Simulation summary

r2SCAN+U, with a whole hole run on monoclinic Zn15Ni13Co2O30(OH)2 (space group Cm), element: Co, hole: whole finished: energy of the first inflection point in the cobalt K-edge XANES from r²SCAN+U = 7722.6 eV, Co K-edge first peak position (r2SCAN+U) = 7734.4 eV, Co 1s X-ray absorption cross section at the lowest-energy peak from r²SCAN+U = 0.0613 Mb, photon energy of the strongest Co 1s X-ray absorption peak from r²SCAN+U = 7734.4 eV